Q: What does PBE0-D3(BJ)//ωB97X-D3(BJ) give for the gas-phase dissociative ionization e⁻ + MoO(NMe2) → MoO + NMe2⁺ (rearranged) + 2 e⁻ (remark: not checked against measurements)?
A: The thermodynamic threshold energy at 0 K is 9.40 eV.

Q: What does r2SCAN on HSE06 geometries give for Ca on Al's site next to Mg on Al's site in wurtzite AlN (P63mc) (charge +1, spin 3/2, about Cs symmetry, nucleus: N with 2 Al at 1.86 to 1.87 Å, 1 Mg at 2.11 Å and 1 Ca at 2.20 Å, with the most spin) (remark: a state with opposed spins is lower; the ground state is unsure)?
A: The C_Q(¹⁴N) is 5.28 MHz and the integrated spin magnetization in the atom's Voronoi volume is 0.715 electrons.

Task: estimate the binary-encounter-Bethe (BEB) theory on G0W0 levels//ωB97X-D3(BJ) result for gaseous SiF2I (name: difluoroiodosilyl radical) (remark: not checked against measurements).
Answer: total cross section for ionization by electron impact at 10 eV 0.0377 Å², total cross section for ionization by electron impact at 12 eV 0.612 Å², total cross section for ionization by electron impact at 15 eV 1.87 Å², total cross section for ionization by electron impact at 20 eV 3.94 Å², total cross section for ionization by electron impact at 30 eV 7.01 Å² and total cross section for ionization by electron impact at 50 eV 9.34 Å²

Q: What does optB88-vdW on rev-vdW-DF2 geometries give for an ordered monolayer of the phosphonic acid C12H24F3O3P (R-PO(OH)2 → RPO3H* + ½ H2, R = 12,12,12-trifluorododecyl) on bare Ta(110) substrate (remark: this kind of calculation missed its lab check)?
A: The grafting density σ with minimum energy per molecule (σ = 3.26, 3.72 or 4.35) is 3.26 molecules/nm².

Q: What does rev-vdW-DF2 give for the carbon-depositing step CCHCHCHCC* → CCHCHCHC* + C* on mixed aluminum/ruthenium-terminated RuAl(110)?
A: The stretched C–C distance of the dissociating bond in the transition state is 1.87 Å, the ν‡ (magnitude of the imaginary frequency, fixed slab) is 392 cm-1, the Q_ads^TS (Bader, net) is -2.45 e and the E_ZPE(TS) − E_ZPE(IS) is -0.07 eV.

Task: estimate the LAK on r2SCAN geometries result for an O atom (bonded to 4 In; 3.57 Å from the defect) at an O vacancy (charge +2; the missing O was bonded to 4 In; nearest metals In at 2.0 Å, In at 2.5 Å, In at 2.9 Å, In at 3.0 Å and Zn at 3.2 Å) in a-InZnO (In:Zn = 5:1) (remark: such values missed their lab check; a learned potential made the glass; includes a lasting rearrangement of the glass).
Answer: ¹⁷O quadrupolar coupling constant C_Q 1.05 MHz

Task: estimate the r2SCAN+rVV10 result for a shorted ferroelectric capacitor with P4mm KNbO3(001) meeting the terminal Ru plane of RuAl(001) at both interfaces (16 cation planes thick, ending in NbO2 below and KO above, CsCl-type RuAl strained to fit the film, abrupt single-domain model, polarized toward the top interface, at the interface that the polarization points away from) (remark: not checked against measurements; the electrode is strained by up to 5.8%).
Answer: O(film)–Ru(electrode) contacts per unit interface area 12.7 per nm², closest O(film)···Ru(electrode) contact 2.09 Å, average O(film)–Ru(electrode) contact distance 2.09 Å, Nb(film)–Ru(electrode) contacts per unit interface area 25.4 per nm², closest Nb(film)···Ru(electrode) contact 2.89 Å and average Nb(film)–Ru(electrode) contact distance 2.89 Å

Q: What does PBEsol on rescaled r2SCAN geometries give for the substitutional-interstitial Mn-O pair (Mn on the Co site) in Co (Fm-3m) (supercell of 108 sites, pair distance 1.94 Å, 4 shared host neighbours, O with 5 neighbouring Co) (remark: not checked against measurements; the functionals find different magnetic states)?
A: The binding energy of the complex (positive if association is favoured) is 0.300 eV.

Task: estimate the DFT (r2SCAN) result for monoclinic (P21/c) ZrO2 with V on 3.12% of the cation sites and N on 1.56% of the anion sites (stress-free, one quasi-random Zr31VO63N cell) (remark: not checked against measurements).
Answer: energy difference from the polar Pca2_1 phase, E − E(Pca2_1) -48.3 meV per formula unit

Q: What does PBEsol ΔSCF on r2SCAN+rVV10 geometries give for a surface O atom (bonded to 3 Hf; 3.9 Å below the adsorbate-free surface's top heavy atom) beside intact adsorbed NbCl5 on a-HfO2 with OH coverage of 6.7 nm⁻² (coverage 0.84 × 10¹⁴ cm⁻²) (remark: its lab check passed, but had no case like this; one small patch, and a learned potential made the glass; a bond of the surface opens)?
A: The O 1s core-level binding energy (CLBE, from the surface's pre-adsorption vacuum level, aligned to one measured peak) is 534.33 eV and the O 1s core-level shift with respect to the substrate line is -0.18 eV.

Q: What does PW6B95-D3(BJ)//ωB97X-D3(BJ) give for the exchange reaction Ta(CH3O)5(g) + Zn(C2H5)2(g) → Ta(C2H5)(CH3O)4(g) + Zn(C2H5)(CH3O)(g) (remark: not checked against measurements)?
A: The enthalpy of reaction at 298 K is 74.3 kJ/mol.

Task: estimate the binary-encounter-Bethe (BEB) theory on G0W0 levels//ωB97X-D3(BJ) result for gaseous PtO (name: platinum monoxide) (remark: not checked against measurements).
Answer: maximum total electron-impact ionization cross section 8.34 Å² and E(σ_max) for electron-impact ionization 78 eV